First-principles data

Ti8MnWCo2 (C2/m) / r²SCAN+SOC / density of electronic states g(E) within roughly 0.4 eV on either side of the Fermi level: 1.204 states/eV per atom
simple hexagonal Si (P6/mmm), initial space group P6/mmm / r²SCAN+D4 / density of electronic states g(E) within roughly 0.4 eV on either side of the Fermi level: 0.347 states/eV per atom
Rh1 Sn2 (Cmce), (010) in-plane biaxial strain of -1% / SCAN / density of electronic states g(E) within roughly 0.4 eV on either side of the Fermi level: 0.335 states/eV per atom
Al4 Co5 Rh1 Ti1 W1 (Pmmm) / PBEsol / density of electronic states g(E) within roughly 0.4 eV on either side of the Fermi level: 0.696 states/eV per atom / spin polarization P close to the Fermi level: 2.56 % / maximum local spin moment: 0.637 μB
Co1 Hf1 Si1 (Pnma), (010) in-plane biaxial strain of +2% / r2SCAN / density of electronic states g(E) within roughly 0.4 eV on either side of the Fermi level: 0.645 states/eV per atom / half-trace of the in-plane stress tensor (compression negative): 6.122 GPa
Fe2 Ir3 (C2/m), collinear up-up-down state / HSE06 / density of electronic states g(E) within roughly 0.4 eV on either side of the Fermi level: 0.539 states/eV per atom / spin polarization P close to the Fermi level: -4.00 % / maximum local spin moment: 3.409 μB
In5 Sb1 Te9 (P31m) / r²SCAN+D3(BJ) / density of electronic states g(E) within roughly 0.4 eV on either side of the Fermi level: 0.225 states/eV per atom
In6 S2 Se2 Te5 (C2/m) / TM / density of electronic states g(E) within roughly 0.4 eV on either side of the Fermi level: 0.234 states/eV per atom
Al3 Ni2 Ru4 Si1 Ti2 (I4mm), biaxially strained by -3% in the (001) plane, cell otherwise fixed / r2SCAN / density of electronic states g(E) within roughly 0.4 eV on either side of the Fermi level: 0.346 states/eV per atom / energy relative to the unstrained structure: 42.06 meV per atom / half-trace of the in-plane stress tensor (compression negative): -17.81 GPa
Au8 Cu2 Mn1 (C2/m) / HSEsol / density of electronic states g(E) within roughly 0.4 eV on either side of the Fermi level: 0.240 states/eV per atom / spin polarization P close to the Fermi level: -2.30 % / maximum local spin moment: 4.482 μB
Ba2 Nb5 O9 (P4/mmm), (001) in-plane biaxial strain of +3% / PBEsol / density of electronic states g(E) within roughly 0.4 eV on either side of the Fermi level: 0.222 states/eV per atom / energy relative to the unstrained structure: 29.76 meV per atom / half-trace of the in-plane stress tensor (compression negative): 11.38 GPa
B1 C3 Ga4 V8 (R3m) / LDA / density of electronic states g(E) within roughly 0.4 eV on either side of the Fermi level: 0.532 states/eV per atom
HfZrV6Ge4 (Amm2), +2.4% biaxial strain in the (001) plane / HSE06 (remark: doubtful: the average over energy may be far from the value at the Fermi level itself, and can even change the other way) / density of electronic states g(E) within roughly 0.4 eV on either side of the Fermi level: 0.318 states/eV per atom
La5 Nb2 O12 (C2/m), +1.5% [100] uniaxial strain / optPBE-vdW / density of electronic states g(E) within roughly 0.4 eV on either side of the Fermi level: 0.110 states/eV per atom
Ir1 Nb2 O8 Ru1 (Imm2), biaxially strained by +1.5% in the (001) plane, cell otherwise fixed / TPSS / density of electronic states g(E) within roughly 0.4 eV on either side of the Fermi level: 0.248 states/eV per atom / spin polarization P close to the Fermi level: -32.14 % / maximum local spin moment: 0.645 μB
Ga1 U1 (P6̄m2) / HSE06 / density of electronic states g(E) within roughly 0.4 eV on either side of the Fermi level: 0.718 states/eV per atom / spin polarization P close to the Fermi level: 12.70 %
Pb3Si3C8 (R3m), on the lattice of Ge3Si3C8 / PBEsol (remark: doubtful: the average over energy may be far from the value at the Fermi level itself, and can even change the other way) / density of electronic states g(E) within roughly 0.4 eV on either side of the Fermi level: 0.099 states/eV per atom
As1 C4 Hf1 Zr7 (R3m) / MS-PBEl / density of electronic states g(E) within roughly 0.4 eV on either side of the Fermi level: 0.391 states/eV per atom
CoCu6Al (P4/mmm) / r2SCAN / density of electronic states g(E) within roughly 0.4 eV on either side of the Fermi level: 0.349 states/eV per atom / maximum local spin moment: 1.815 μB
Sc3As2Te (P63/mmc) / r2SCAN / density of electronic states g(E) within roughly 0.4 eV on either side of the Fermi level: 0.308 states/eV per atom
Ni1 Pd3 Sb4 Zr4 (Fmm2) / rev-vdW-DF2 / density of electronic states g(E) within roughly 0.4 eV on either side of the Fermi level: 0.778 states/eV per atom
C₁₀H₆Cl₂AuI₄N₂ (P1̄) / r²SCAN+D3(BJ)-ATM / density of electronic states g(E) within roughly 0.4 eV on either side of the Fermi level: 0.112 states/eV per atom
Ni1 Pd1 Zn10 (Imm2) / HSE06 / density of electronic states g(E) within roughly 0.4 eV on either side of the Fermi level: 0.234 states/eV per atom
ordered PtS₀.₂Se₁.₆Te₀.₂ (P3m1), biaxially strained by +2% in the (0001) plane, cell otherwise fixed / HSE06+D3(BJ) (remark: doubtful) / density of electronic states g(E) within roughly 0.4 eV on either side of the Fermi level: 0.219 states/eV per atom